When HfO2 (P42/nmc) is calculated with DFT (PBEsol), the elastic constant C44 is 30.20 GPa.

We ran MACE-MPA-0 (machine-learned potential) on MnLiF3 (R-3) (remark: not the ground state) and found that its volume is 12.2 Å³ per atom.

We ran DFT (PBE) on Sn2Cu3Pd3 (R-3m) (under an applied pressure of 16 GPa) and found that its volume is 14.1 Å³ per atom.

When ordered HgS0.5Se0.5 (P-4m2) (+1% uniaxial strain parallel to [001]) is calculated with DFT (r2SCAN), the lowest optical phonon at the zone centre (negative if imaginary) is 13.92 cm⁻¹.

When Pd2PtFe9 (P4/mmm) is calculated with DFT (PBEsol), the lattice constant a is 3.682 Å, the lattice constant c is 11.05 Å, the density is 10.09 g/cm³ and the mean distance to the nearest neighbour is 2.599 Å.

When CuBiSeO (P4/nmm) ((110) biaxial strain, ε = -2%) is calculated with DFT (PBEsol) (remark: doubtful: the gap is so narrow that the bands may be inverted), the hole mass (harmonic mean over directions) is 0.404 m_e. When CuBiSeO (P4/nmm) is measured, the hole mass is 0.8 m_e (polycrystal, 298 K, density-of-states, undoped, single parabolic band analysis with acoustic phonon scattering, Seebeck and carrier concentration).

We ran DFT (PBE) on CuPt-ordered InAs0.5Sb0.5 ([1-100]–[11-20] shear strain: +1.2%) and found that its mean distance to the nearest neighbour is 2.728 Å, its shortest distance from Sb to its first shell of neighbours is 2.819 Å and its longest distance from Sb to its first shell of neighbours is 2.872 Å.

We ran DFT (LDA) on Cs3ClBr2 (P-6m2) (remark: doubtful) and found that its hole mass (harmonic mean over directions) is 2.277 m_e.

We ran PET-OMAD-S (machine-learned potential) on double perovskite InAgCs2F6 (Fm-3m) and found that its volume is 18.3 Å³ per atom.

We ran PBE+D3(BJ) on 1T-TiSe2 ((0001) biaxial strain, ε = -2.4%) and found that its strain normal to the (0001) plane is 1.471 %.

We ran SevenNet-l3i5 (machine-learned potential) on Al4Ba (I4/mmm) ((001) biaxial strain, ε = +1.5%) and found that its energy relative to the unstrained cell is 2.052 meV/atom and its mean in-plane stress, positive in tension is 0.899 GPa.

We ran PW91 on Al3Cu2Co (Fmm2) (under an applied pressure of 5 GPa) and found that its calculated band gap is 0.00 eV.

We ran PBE+D3(BJ) on ScOBiS2 (P4/nmm) (remark: doubtful: the cell is unstable against strain in DFT) and found that its elastic constant C11 is 148.2 GPa, its elastic constant C12 is 58.72 GPa, its elastic constant C13 is 45.25 GPa, its elastic constant C33 is 95.22 GPa and its elastic constant C44 is -7.84 GPa.

We ran CHGNet 0.3.0 (machine-learned potential) on BAl3Sb4 (Pmm2) and found that its volume is 25.9 Å³ per atom.

When ReMoW2S8 (Imm2) ([100] axis strained by -3.6%, remaining dimensions unchanged) is calculated with GFN1-xTB (tight binding) (remark: doubtful: it relaxed to a cell whose proportions differ from the given one's by over 8%), the calculated band gap is 0.00 eV.

We ran DFT (LDA) on Ru2AsSi (Fm-3m) (remark: doubtful) and found that its density of states within about 0.2 eV of the Fermi level is 0.588 states/eV per atom and its mean Fermi velocity is 4.844 10⁵ m/s.

When Mn4Tl2O9 (C2/m) is calculated with PBE+U, the lattice constant a is 19.27 Å, the lattice constant b is 3.911 Å, the lattice constant c is 11.78 Å and the β of the conventional cell is 113.9 °.

When Sc3Ga2N5 (R-3m) (on the lattice of Sc3In2N5) is calculated with DFT (PBE), the electron effective mass is 0.50 electron masses.

When a sheet of Mo2SSe3 (+1.5% uniaxial strain along a shortest lattice vector) is calculated with LAK (remark: doubtful), the ionization energy is 5.46 eV.

We ran DFT (PBE) on Zr5C2N3 (C2/m) ([010]–[100] shear strain: +1.8%) and found that its mean distance to the nearest neighbour is 2.289 Å, its shortest distance from N to its first shell of neighbours is 2.288 Å and its longest distance from N to its first shell of neighbours is 2.370 Å.

We ran DFT (PBEsol) on TiCe2O6 (P-3m1) (lattice parameters set to Ce2ZrO6 values) and found that its mean distance to the nearest neighbour is 2.190 Å and its mean distance from the Ti site to its 8 nearest neighbours is 2.173 Å.

When ordered Cd0.5Hg0.5S (P3m1) ((10-10) biaxial strain, ε = -3.6%) is calculated with DFT (PBEsol), the lattice constant c is 6.507 Å, the density is 6.423 g/cm³, the mean distance to the nearest neighbour is 2.510 Å, the shortest distance from S to its first shell of neighbours is 2.505 Å, the longest distance from S to its first shell of neighbours is 2.534 Å and the strain normal to the (10-10) plane is 4.209 %.

We ran DFT (PBEsol) on SnCdMg4O6 (P-3m1) (lattice parameters set to Mg4CdZnO6 values) and found that its mean distance to the nearest neighbour is 2.108 Å and its mean distance from the Sn site to its 6 nearest neighbours is 2.429 Å.

When Ga2Cr15Nd2 (R-3m) is calculated with DFT (PBE), the formation energy is 0.27 eV per atom.